Calculated properties

Calculations on PbSi4C5 [I-4] with DFT-LDA yield a theoretical bandgap of 1.90 eV. With HSE06@PBE, we obtain for Zn2SSe [P3m1] (+1% biaxial strain in the (0001) plane, other dimensions held) a theoretical bandgap of 2.34 eV. With r2SCAN meta-GGA, we obtain for ZnSnPSb [Pmm2] a theoretical bandgap of 0.00 eV. With DFT (PBEsol), we obtain for Cu3 Fe1 Zr2 [R$\bar{3}$m] (in the Zr$_2$FePt$_3$ lattice) a theoretical bandgap of 0.00 eV.